DFT results

[PBEsol+DMFT] Mg7PdC4 in Amm2, intermediate pair: long-time d-shell moment in the paramagnet (maximum over sites) = 0.021 Bohr magnetons, largest unscreened (instantaneous) d-shell local moment = 0.622 Bohr magnetons
[PBEsol+DMFT] V6AuSi in Pm-3: long-time d-shell moment in the paramagnet (maximum over sites) = 0.419 Bohr magnetons, largest unscreened (instantaneous) d-shell local moment = 1.929 Bohr magnetons
[PBEsol+DMFT] Pt2Ni3 in R-3m: long-time d-shell moment in the paramagnet (maximum over sites) = 0.472 Bohr magnetons, largest unscreened (instantaneous) d-shell local moment = 1.059 Bohr magnetons
[PBEsol+DMFT] Nb2Cr3Fe in R-3m: long-time d-shell moment in the paramagnet (maximum over sites) = 0.803 Bohr magnetons, largest unscreened (instantaneous) d-shell local moment = 2.016 Bohr magnetons